## GeSi2O6 [C2]
PBE+D3(BJ) results
remark: doubtful
harmonic average of the effective mass of holes over crystal directions: 3.330 m_e

## LiCr4Mn3O12 [#204]
r²SCAN results
magnetization M: 1.10 μ_B/atom

## Mn3Fe2RuAs3 [#38], +0.8% [100] uniaxial strain
PET-OMat-S (machine-learned potential) results
volume: 13.6 Å³ per atom

## SrLaGaO4 [#107]
PBEsol results
a: 3.841 Å
lattice parameter c: 12.49 Å
theoretical density: 6.493 g/cm^3
average nearest-neighbour interatomic distance: 2.104 Å
shortest Sr nearest-neighbour distance: 2.405 Å
longest Sr bond length in the first coordination shell: 2.737 Å
lab value: SrLaGaO4 (K2NiF4 type, I4/mmm): density 6.388 g/cm³

## CdI2-type TiTe2
r²SCAN+D3(BJ) results
lowest q = 0 optical phonon frequency ν_opt (minus sign if imaginary): 103.5 cm⁻¹

## cubic Laves phase LaAl2 [Fd-3m]
PBEsol results
D(E) averaged from about 0.2 eV below to about 0.2 eV above EF: 0.642 states/eV per atom
G_VRH: 48.62 GPa
Young's modulus (Voigt–Reuss–Hill average): 119.0 GPa
stiffness matrix element C11: 146.5 GPa
stiffness matrix element C12: 34.35 GPa
stiffness matrix element C44: 44.20 GPa
lab value: C11 144 GPa

## ScAl2Sb3 [#187]
PBEsol results
D(E) averaged from about 0.2 eV below to about 0.2 eV above EF: 0.462 states/eV per atom

## MnNiAlSn [F-43m]
PW91 results
remark: doubtful: it includes the strain energy of another functional's geometry
ΔHf: 0.15 eV atom⁻¹

## ordered Sn0.5Ge0.5S [#123]
PBE results
remark: doubtful
stiffness matrix element C44: 25.43 GPa
Poisson's ratio (Voigt–Reuss–Hill average): 0.232
aggregate compressional wave velocity VP: 4.829 km s⁻¹
aggregate shear-wave velocity VS: 2.854 km s⁻¹
θD from elastic constants: 331.4 K

## CdBe4S5 [#160]
PET-MAD-S 1.6 (machine-learned potential) results
remark: without LO-TO splitting
maximum zone-center phonon frequency (no LO-TO splitting): 658 cm⁻¹

## trigonal Se [P3221]
rev-vdW-DF2 results
G_VRH: 15.80 GPa
Young's modulus (Voigt–Reuss–Hill average): 38.93 GPa
stiffness matrix element C11: 30.26 GPa
stiffness matrix element C12: 8.80 GPa
stiffness matrix element C13: 23.83 GPa
lab value: shear modulus 6.6 GPa (trigonal gray, polycrystal), Young's modulus 23.4 GPa (hexagonal, isotropic average from single-crystal elastic constants, ultrasonics), C11 18.7 GPa (hexagonal, single crystal, 300 K), C12 7.1 GPa (hexagonal, single crystal, 300 K), C13 25.2 GPa (trigonal, single crystal, 298 K)

## ordered Cd0.5Zn0.5SnO3 [#146], -1% [11-20] uniaxial strain
HSE06@PBE results
calculated minimum vertical band gap: 3.015 eV